Simulation summary

Formula & Symmetry & Case & Method & Result \\
\hline
WVS4 & P-6m2 & - & PBE+D3(BJ) & D(E) averaged from about 0.2 eV below to about 0.2 eV above E$_F$ 0.308 states/eV per atom; near-E$_F$ spin polarization -36.99 %; largest local spin magnetic moment μ$_{spin}$ 0.691 Bohr magnetons \\
ZrTi$_2$N$_3$ & Immm & biaxial ε$_∥$ = -2%, (001) plane & PBE & D(E) averaged from about 0.2 eV below to about 0.2 eV above E$_F$ 0.420 states/eV per atom; strain energy E$_s$ 14.84 meV atom⁻¹; average in-plane stress (tensile positive) -11.45 GPa \\